According to HSE06 on r2SCAN geometries, a Zn atom (bonded to 4 O; 3.83 Å from the defect) at interstitial H (charge +1; as a hydroxyl; nearest metals Zn at 2.4 Å, Zn at 2.5 Å, In at 2.6 Å, Ga at 2.9 Å and In at 3.0 Å) in a-InGaZnO4 obtained at a quenching rate of 3 K ps⁻¹ (remark: such values missed their lab check; a learned potential made the glass; includes a lasting rearrangement of the glass) has a ⁶⁷Zn NMR quadrupolar coupling parameter C_Q of -26.0 MHz. According to HSE06 on r2SCAN geometries, a Zn atom (bonded to 4 O; 3.82 Å from the defect) at an O vacancy (charge +2; the missing O was bonded to 1 In, 2 Ga and 1 Zn; nearest metals Zn at 2.0 Å, In at 2.1 Å, Ga at 2.2 Å, Ga at 2.3 Å and In at 3.7 Å) in amorphous In-Ga-Zn oxide (In:Ga:Zn = 3:1:2) (remark: such values missed their lab check; a learned potential made the glass; includes a lasting rearrangement of the glass) has a ⁶⁷Zn NMR quadrupolar coupling parameter C_Q of 12.7 MHz. According to HSE06 on r2SCAN geometries, a Zn atom (bonded to 4 O; 3.72 Å from the defect) at interstitial H (charge -1; as a hydroxyl; nearest metals Zn at 2.4 Å, Zn at 2.4 Å, Zn at 2.6 Å, Zn at 2.6 Å and Zn at 2.7 Å) in a-Ga-Zn-O (cation ratio Ga:Zn = 1:5) (remark: such values missed their lab check; a learned potential made the glass; metals trap two of the electrons, and in HSE06 such forms are almost never as stable as charge +1; includes a lasting rearrangement of the glass) has a ⁶⁷Zn NMR quadrupolar coupling parameter C_Q of -13.3 MHz. At the HSE06 on r2SCAN geometries level, a Zn atom (bonded to 4 O; 3.88 Å from the defect) (the lower in coupling of 2 such) at an O vacancy (charge 0; the missing O was bonded to 1 In and 3 Zn; nearest metals Zn at 1.4 Å, Zn at 1.8 Å, In at 2.0 Å, Zn at 2.5 Å and Zn at 3.1 Å) in a-In-Zn-O (cation ratio In:Zn = 1:3) (remark: such values missed their lab check; a learned potential made the glass; the structure isn't a minimum in HSE06) shows a ⁶⁷Zn NMR quadrupolar coupling parameter C_Q of -22.6 MHz. At the r²SCAN level, a Zn atom (bonded to 4 O; 3.63 Å from the defect) at an O vacancy (charge +2; the missing O was bonded to 1 In and 3 Zn; nearest metals Zn at 1.9 Å, Zn at 2.1 Å, In at 2.2 Å, Zn at 2.5 Å and Zn at 3.6 Å) in a-InGaZnO (In:Ga:Zn = 1:1:4) (remark: such values missed their lab check; a learned potential made the glass) shows a ⁶⁷Zn NMR quadrupolar coupling parameter C_Q of -18.5 MHz and a η_Q of 0.78. According to HSE06 on r2SCAN geometries, a Zn atom (bonded to 4 O; 2.50 Å from the defect) at interstitial H (charge -1; as a hydroxyl; nearest metals Ga at 2.4 Å, Zn at 2.5 Å, Zn at 2.5 Å, Zn at 2.6 Å and Zn at 3.0 Å) in a-Ga-Zn-O (cation ratio Ga:Zn = 1:2) (remark: such values missed their lab check; a learned potential made the glass; it may ionize in a larger cell; metals trap two of the electrons, and in HSE06 such forms are almost never as stable as charge +1) has a ⁶⁷Zn NMR quadrupolar coupling parameter C_Q of 20.1 MHz. At the HSE06 on r2SCAN geometries level, a Zn atom (bonded to 4 O; 3.64 Å from the defect) at an O vacancy (charge 0; the missing O was bonded to 2 In and 2 Ga; nearest metals Ga at 1.5 Å, Ga at 1.9 Å, In at 2.4 Å, In at 2.5 Å and Zn at 3.5 Å) in a-InGaZnO (In:Ga:Zn = 4:2:3) (remark: such values missed their lab check; a learned potential made the glass; it may ionize in a larger cell) shows a ⁶⁷Zn NMR quadrupolar coupling parameter C_Q of -24.9 MHz. According to HSE06 on r2SCAN geometries, a Zn atom (neighbours O at 2.01, 2.08 and 2.11 Å; H at 1.70 Å; nearest metal Ga at 2.97 Å; 1.7 Å from the defect) at interstitial H (charge -1; as H on metal; nearest metals Zn at 1.7 Å, Zn at 1.7 Å, Zn at 2.9 Å, Ga at 3.0 Å and Zn at 3.3 Å) in a-InGaZnO (In:Ga:Zn = 1:3:6) (remark: such values missed their lab check; a learned potential made the glass; usually not the lowest form at this charge; includes a lasting rearrangement of the glass) has a ⁶⁷Zn NMR quadrupolar coupling parameter C_Q of -12.8 MHz and a η_Q of 0.54. According to LAK on r2SCAN geometries, a Zn atom (bonded to 3 O; to 4 O without the defect; 1.74 Å from the defect) at an O vacancy (charge 0; the missing O was bonded to 1 In, 1 Ga and 2 Zn; nearest metals Ga at 1.7 Å, Zn at 1.7 Å, In at 1.8 Å, Zn at 2.3 Å and In at 3.4 Å) in a-InGaZnO (In:Ga:Zn = 1:1:2) (remark: such values missed their lab check; a learned potential made the glass) has a ⁶⁷Zn NMR quadrupolar coupling parameter C_Q of -19.0 MHz. At the r2SCAN with semicore states level, a Zn atom (bonded to 4 O at 1.86 to 2.07 Å) in a-InGaZnO (In:Ga:Zn = 5:1:3) (melt-quench model no. 3, without defects) (remark: such values missed their lab check; a learned potential made the glass) shows a ⁶⁷Zn NMR quadrupolar coupling parameter C_Q of -25.5 MHz. According to HSE06 on r2SCAN geometries, a Zn atom (bonded to 4 O; 2.33 Å from the defect) at interstitial H (charge -1; as a hydroxyl; nearest metals Zn at 2.3 Å, Zn at 2.5 Å, In at 2.7 Å, In at 2.9 Å and In at 2.9 Å) in a-In-Zn-O (cation ratio In:Zn = 2:1) (remark: such values missed their lab check; a learned potential made the glass; it may ionize in a larger cell; metals trap two of the electrons, and in HSE06 such forms are almost never as stable as charge +1; includes a lasting rearrangement of the glass) has a ⁶⁷Zn NMR quadrupolar coupling parameter C_Q of 38.0 MHz. According to HSE06 on r2SCAN geometries, a Zn atom (bonded to 4 O; 3.30 Å from the defect) at an O vacancy holding one H (charge +1; as H on metal; the missing O was bonded to 1 In and 3 Zn; nearest metals Zn at 1.9 Å, Zn at 2.0 Å, Zn at 2.1 Å, Zn at 2.7 Å and In at 3.0 Å) in amorphous In-Zn oxide (In:Zn = 1:1) (remark: such values missed their lab check; a learned potential made the glass; includes a lasting rearrangement of the glass; the sign means little, as η is near 1) has a ⁶⁷Zn NMR quadrupolar coupling parameter C_Q of -18.1 MHz.